DFT results

With PBEsol+DMFT, we obtain for Cl6GeTlV [P312, trigonal] a largest lasting magnetic moment of any d shell in the paramagnetic regime of 2.023 μ_B and a largest instantaneous d-electron local moment of 2.240 μ_B.

Calculations on Br substituting for O (4-fold site) in Ba4Ta2O9 [P63/m] (1 in 18) with HSE yield a length of lattice vector a of 6.091 Å, a unit cell dimension c of 17.11 Å, an avg. dopant–NN distance of 2.884 Å and a volumetric strain based on volume per atom of 3.638 %.

With r²SCAN, we obtain for a neutral Cl interstitial in Cl6CsLiTe [P312, trigonal] (supercell of 27 atoms) (remark: doubtful: the cell, or its vacuum, may be too small for this result) a calculated widest band gap in the vicinity of the Fermi level of 2.341 eV and a calculated E_LUMO − E_HOMO of 0.000 eV.

Calculations on a sheet of In5GaTeSe5 [Cm] (2 layers) with HSE06+D3 yield a calculated direct band gap of 1.772 eV.

Calculations on O2Si [Ibam, orthorhombic] with M05-2X yield a calculated widest band gap in the vicinity of the Fermi level of 10.76 eV and a calculated E_LUMO − E_HOMO of 10.76 eV. When O2Si (quartz, P3121) is measured, the band gap is 9.0 eV (approximate).

Calculations on CuMg5(10-10) [P-62m, hexagonal] (d_slab = 18.4 Å) with LDA yield a work function Φ of 3.50 eV.

With HSE, we obtain for a C substitutional on Ge in GeSi5 [Amm2, orthorhombic] (1-in-12 replacement) a calculated widest band gap in the vicinity of the Fermi level of 0.948 eV and a calculated E_LUMO − E_HOMO of 0.948 eV.

With r²SCAN, we obtain for Ag3Au4 [Immm, orthorhombic] an electronic density of states near the Fermi level (within about 0.2 eV) of 0.229 states/eV per atom.

Calculations on the (010) surface of BaIr2Sn2 [Fddd] (11.5 Å film) with MS0 yield an electronic density of states near the Fermi level (within about 0.2 eV) of 0.492 states/eV per atom.

Calculations on BiBr6InRb2 [R3, rhombohedral] with GGA-PBEsol yield a calculated electronic band gap of 1.15 eV.

Calculations on FInO3Se(100) [P21/m, monoclinic] (d_slab = 8.4 Å) with GGA-PBEsol yield an EA of 4.88 eV.

With SevenNet-l3i5 (machine-learned potential), we obtain for Mn2Ni9Pt [Cmmm, orthorhombic] a formation energy from the elements of -0.07 eV/atom.